crystal  space group  method  result
SnCo₂Zr₂  No. 127  HSEsol  calculated band gap 0.00 eV
CrIrGa2  Fm-3m  PBEsol  density of states within about 0.2 eV of the Fermi level 0.448 states/eV per atom; mean Fermi velocity 3.493 10⁵ m/s; spin polarisation near the Fermi level -11.35 %; shear modulus (Hill average) 57.34 GPa; Young's modulus (Hill average) 155.2 GPa; elastic constant C11 228.3 GPa